{"compound": "Bi₂Te₂Se", "system": "sheet", "method": "revPBE", "electron affinity [eV]": 4.37}
{"compound": "anti-bixbyite trimagnesium diphosphide", "system": "germanium-on-phosphorus substitution (Ge_{P}) (site 2 of 2), substitution level 1/16", "method": "PET-OMat-S (machine-learned potential)", "substitution energy [eV]": 2.19}
{"compound": "Al₆P₂As₃Sb", "space_group": "Cm, monoclinic", "method": "DFT (LDA)", "mean electron mass [m_e]": 0.21}
{"compound": "tin germanide SnGe₉", "space_group": "Cm, monoclinic", "system": "neutral germanium vacancy (V_{Ge}) (site 6 of 9), Sn-rich environment, 30 atoms per supercell", "method": "DFT (PBEsol)", "remark": "doubtful", "defect formation energy [eV]": 2.21}
{"compound": "Na2Li4CdCl8", "space_group": "I4/mmm", "method": "SevenNet-0+D3(BJ) (machine-learned potential)", "remark": "doubtful: the cell and its end members may not have kept one structure", "energy of mixing from Na6CdCl8 and Li6CdCl8 in the Fm-3m structure [meV/atom]": 27.64}
{"compound": "In3PAs2", "space_group": "P3m1", "system": "(11-20) surface, 8.5 Å film", "method": "optB88-vdW", "electron affinity [eV]": 4.28}
{"compound": "calcium osmium hydride Ca₂OsH₆", "space_group": "Fm3̄m, cubic", "method": "DFT (PBE)", "volume [Å³/atom]": 10.6}
{"compound": "CuAu-type NaBi", "system": "(1 1 0) slab, d_slab = 9.6 Å", "method": "DFT (PBE)", "work function [eV]": 2.75}
{"compound": "cesium lithium indium chloride Cs₂LiInCl₆", "space_group": "R3̄m, rhombohedral", "method": "SevenNet-0 (machine-learned potential)", "energy of formation [eV/atom]": -1.74}
{"compound": "HfVSi", "space_group": "P4/nmm", "method": "DFT (LDA)", "density of states within about 0.4 eV of the Fermi level [states/eV per atom]": 0.489}
{"compound": "GeSi₃O₈", "space_group": "P4̄, tetragonal", "system": "neutral silicon vacancy (V_{Si}) (site 1 of 2), supercell size: 24 atoms, reference: pure elements", "method": "MACE-MPA-0 (machine-learned potential)", "defect formation energy [eV]": 15.67}
{"compound": "Zr₂HfSiO₈", "space_group": "Cmmm, orthorhombic", "system": "niobium-on-hafnium substitution (Nb_{Hf}), substitution level 1/4", "method": "DFT (PBE)", "net spin moment of the cell [μB]": 1}